First-principles data

formula; system; theory; remark; result
oxygen vacancy (V_O) close to the interface between amorphous HfO₂ and amorphous In₃GaZn₂O₈; layer: amorphous In₃GaZn₂O₈, distance from interface 1: 4.0 Å, bonded atoms: 3 In + 1 Zn; HSE06; "one site in one model; one charge is only metastable; the glass itself may hold the carrier; the defect moves or rebonds away from this site; not converged with the cell's size; a lower structure may be missing; this method missed its lab check"; "ε(+2/0) − E_VBM, a-In₃GaZn₂O₈ 2.50 eV; CTL (+2/0) depth below the a-In₃GaZn₂O₈ CBM -0.24 eV; ε(+2/0) − E_VBM, a-HfO₂ 2.76 eV; CTL (+2/0) depth below the a-HfO₂ CBM 2.80 eV"
oxygen vacancy (V_O) close to the interface between amorphous Al₂O₃ and amorphous In₃GaZn₂O₈; within a-Al₂O₃, 0.4 Å beyond interface 1, first shell of 3 Al; HSE06; "one site in one model; one charge is only metastable; this method missed its lab check"; "ε(+1/0) − E_VBM, a-In₃GaZn₂O₈ 2.82 eV; CTL (+1/0) depth below the a-In₃GaZn₂O₈ CBM -0.55 eV; ε(+1/0) − E_VBM, a-Al₂O₃ 2.66 eV; CTL (+1/0) depth below the a-Al₂O₃ CBM 2.78 eV"